[HSE06] Mg2IrRhZn4 (space group No. 38): volume = 17 Å³/atom
[HSE06] LaKF4 (space group No. 123), on the lattice of LaAgF4: calculated smallest direct gap = 9.514 eV
[HSE06] Ga8P7Sb (space group I-42m): volume = 21 Å³/atom
[HSE06+D3(BJ)] C6H4BCl3N2Se (space group No. 12), at 4.5 GPa: calculated band gap = 2.0 eV
[r²SCAN] Sc3Ag3VS8 (space group No. 166), on the lattice of Sc3Ag3VSe8: net magnetic moment = 0.1 μB/atom
[ωB97X] Sr2Sc2O5 (space group No. 55), at 6 GPa: calculated smallest direct gap = 9.489 eV
[vdW-DF-cx] lanthanum oxybromide (space group No. 129), on the lattice of YOBr (remark: doubtful: it relaxed to a cell whose proportions differ from the given one's by over 8%): mean electron effective mass = 0.66 m_e
[PET-OMat-S (machine-learned potential)] Hf3TiS8 (space group No. 166) (remark: doubtful: it includes the strain energy of another functional's geometry): formation energy = -1.5 eV/atom
[r²SCAN] calcium orthovanadate (space group No. 12): mean electron effective mass = 2.11 m_e
[GGA-PBEsol] La2Pd3CuGa4 (space group No. 115), -1.6% uniaxial strain along [100]: volume = 19 Å³/atom
[OFR2] Zr3TaSe8 (space group No. 12): density of states within about 0.4 eV of the Fermi level = 0.339 states/eV per atom
[MACE-MPA-0 (machine-learned potential)] Ti4Cu3 (space group I4/mmm): shear modulus (Hill average) = 52.05 GPa, Young's modulus (Hill average) = 138.3 GPa, elastic constant C11 = 174.4 GPa, elastic constant C12 = 110.1 GPa, elastic constant C13 = 120.8 GPa, elastic constant C33 = 161.3 GPa
[PET-OMat-S (machine-learned potential)] Sc2Se2Te (space group No. 71) (remark: without LO-TO splitting): highest zone-center phonon frequency = 244 cm-1
[HSE06] PdPtLiZn (space group No. 139): formation energy = -0.7 eV/atom
[GGA-PBEsol] AgCu3S2 (space group No. 166), on the lattice of NaCu3S2: density of states within about 0.2 eV of the Fermi level = 0.098 states/eV per atom
[HSEsol] Ti8Cr (space group No. 139): calculated band gap = 0.0 eV